Calculated properties

formula, symmetry, functional, formation energy from the elements [eV per atom]
SiTe, No. 62, r2SCAN+D4, 0.26
Nb4H3Se2S6, No. 187, r2SCAN+rVV10, -1.02